Computed values

Formula, Space group, System, Method, Remark, Result
Co2Pd3Ni2, R3m, "(11-20) surface, 3.9 Å film", PBEsol, -, "near-Fermi-level density of states (DOS, window half-width ≈ 0.2 eV) 1.500 states/eV per atom; spin polarization P close to the Fermi level -73.01 %; maximum site-projected spin moment 2.122 μB"
monoclinic FeAs4, #12, "(001) slab, 9.3 Å thick film", HSE12s, -, "near-Fermi-level density of states (DOS, window half-width ≈ 0.2 eV) 0.350 states/eV per atom"
sodium titanium disulfide, -, "slab model of the (11-20) surface, roughly 10 Å in thickness, outermost Na sites occupied by K", PBEsol, -, "near-Fermi-level density of states (DOS, window half-width ≈ 0.2 eV) 0.403 states/eV per atom"
Au3Ag8, -, "slab model of the (100) surface, thickness ≈ 9 Å, indexed as {510} in the underlying cubic cell", r2SCAN, -, "near-Fermi-level density of states (DOS, window half-width ≈ 0.2 eV) 0.277 states/eV per atom"
YNi2Zn4, -, "slab model of the (100) surface, ca. 10 Å thick, in the ordered crystal's own setting, outermost Zn sites occupied by Ag", PBEsol, -, "near-Fermi-level density of states (DOS, window half-width ≈ 0.2 eV) 0.745 states/eV per atom"
trigonal Ce2O2S, #164, "(10-11) slab, 12.1 Å thick film", PBEsol+SOC, -, "near-Fermi-level density of states (DOS, window half-width ≈ 0.2 eV) 2.311 states/eV per atom; maximum site-projected spin moment 0.914 μB; largest magnitude of the atomic orbital moment μL 0.827 μB"
Pd2Ag7, P-31m, "(10-10) surface, 17.0 Å film", HSE06, -, "near-Fermi-level density of states (DOS, window half-width ≈ 0.2 eV) 0.230 states/eV per atom"
ZrNbRu2, Fm-3m, "(110) surface, 4.5 Å film", PBEsol, -, "near-Fermi-level density of states (DOS, window half-width ≈ 0.2 eV) 0.885 states/eV per atom"
monoclinic NiCu4Al2, #8, "(010) slab, 5.4 Å thick film", LDA, doubtful, "near-Fermi-level density of states (DOS, window half-width ≈ 0.2 eV) 0.363 states/eV per atom"
trigonal Sc3Pt2, #164, "(10-10) slab, 11.8 Å thick film", PBEsol, -, "near-Fermi-level density of states (DOS, window half-width ≈ 0.2 eV) 0.823 states/eV per atom"
Pd2NiSn4, R-3m, "(10-11) surface, 14.4 Å film", r2SCAN, -, "near-Fermi-level density of states (DOS, window half-width ≈ 0.2 eV) 0.446 states/eV per atom"
tetragonal MgCo3Al2, #123, "(110) slab, 4.0 Å thick film", PBEsol, -, "near-Fermi-level density of states (DOS, window half-width ≈ 0.2 eV) 1.121 states/eV per atom; spin polarization P close to the Fermi level -53.16 %; maximum site-projected spin moment 1.338 μB"
hexagonal Sc3ZnAl3Si2, #189, -, r2SCAN, -, "near-Fermi-level density of states (DOS, window half-width ≈ 0.2 eV) 0.479 states/eV per atom"
orthorhombic Hf2ZnC, #63, "(001) slab, 8.9 Å thick film", HSE06, -, "near-Fermi-level density of states (DOS, window half-width ≈ 0.2 eV) 0.319 states/eV per atom"
rhombohedral Pt2PdNi4, #160, -, r2SCAN+rVV10, -, "near-Fermi-level density of states (DOS, window half-width ≈ 0.2 eV) 0.746 states/eV per atom; spin polarization P close to the Fermi level -56.45 %; maximum site-projected spin moment 1.085 μB"
Hf2Sn, I4/mmm, "(001) surface, 4.8 Å film", vdW-DF-C09, -, "near-Fermi-level density of states (DOS, window half-width ≈ 0.2 eV) 1.423 states/eV per atom"
HfIr5Al4, P4/mmm, "(110) surface, 4.2 Å film", BEEF-vdW, -, "near-Fermi-level density of states (DOS, window half-width ≈ 0.2 eV) 0.650 states/eV per atom"
cubic ScHfIrCu, #216, -, PBEsol, -, "near-Fermi-level density of states (DOS, window half-width ≈ 0.2 eV) 0.686 states/eV per atom; average vF 4.009 10⁵ m/s; Voigt–Reuss–Hill shear modulus 51.42 GPa; polycrystalline Young's modulus (Hill) 139.4 GPa; elastic modulus C11 203.9 GPa; elastic modulus C12 138.6 GPa"
hexagonal YNiIn, #189, "(10-10) slab, 19.1 Å thick film", r2SCAN, -, "near-Fermi-level density of states (DOS, window half-width ≈ 0.2 eV) 0.767 states/eV per atom"
orthorhombic CrAl, #74, "(110) slab, 8.6 Å thick film", PBEsol, doubtful, "near-Fermi-level density of states (DOS, window half-width ≈ 0.2 eV) 0.775 states/eV per atom; spin polarization P close to the Fermi level 5.37 %; maximum site-projected spin moment 2.160 μB"
platinum silicide, -, "slab model of the (101) surface, ca. 8 Å thick", r2SCAN, -, "near-Fermi-level density of states (DOS, window half-width ≈ 0.2 eV) 0.440 states/eV per atom"
orthorhombic Rh6Zn5B, #71, "(001) slab, 12.2 Å thick film", PBEsol, -, "near-Fermi-level density of states (DOS, window half-width ≈ 0.2 eV) 0.723 states/eV per atom"
hexagonal Ti6Ga2As, #189, "(10-10) slab, 6.0 Å thick film", AM05, -, "near-Fermi-level density of states (DOS, window half-width ≈ 0.2 eV) 1.689 states/eV per atom"
monoclinic MnTa2S6, #12, -, LDA, -, "near-Fermi-level density of states (DOS, window half-width ≈ 0.2 eV) 0.305 states/eV per atom; spin polarization P close to the Fermi level -64.33 %; maximum site-projected spin moment 1.433 μB"
orthorhombic HfV2P, #63, "(100) slab, 6.7 Å thick film", HISS, -, "near-Fermi-level density of states (DOS, window half-width ≈ 0.2 eV) 0.588 states/eV per atom"
tetragonal CaCuBi, #129, -, LDA, -, "near-Fermi-level density of states (DOS, window half-width ≈ 0.2 eV) 0.127 states/eV per atom"
Nb4W3Mo4, -, "slab model of the (110) surface, ca. 9 Å thick, in the ordered crystal's own setting, outermost W sites occupied by Ta", r2SCAN, -, "near-Fermi-level density of states (DOS, window half-width ≈ 0.2 eV) 0.728 states/eV per atom"
tetragonal In4SnTe5, #139, "(100) slab, 8.8 Å thick film", r2SCAN, -, "near-Fermi-level density of states (DOS, window half-width ≈ 0.2 eV) 0.402 states/eV per atom"
rhombohedral La2Rh, #166, "(11-20) slab, 10.6 Å thick film", PBEsol, -, "near-Fermi-level density of states (DOS, window half-width ≈ 0.2 eV) 1.056 states/eV per atom"
tetragonal BaPdP, #109, "(110) slab, 12.4 Å thick film", PBEsol, -, "near-Fermi-level density of states (DOS, window half-width ≈ 0.2 eV) 0.535 states/eV per atom"
tetragonal CaPdCuGa2, #119, "(100) slab, 6.4 Å thick film", r2SCAN+SOC, doubtful, "near-Fermi-level density of states (DOS, window half-width ≈ 0.2 eV) 0.472 states/eV per atom"
tetragonal MnAu2Ag, #119, "(100) slab, 8.0 Å thick film", TASK, doubtful, "near-Fermi-level density of states (DOS, window half-width ≈ 0.2 eV) 0.351 states/eV per atom; spin polarization P close to the Fermi level -31.10 %"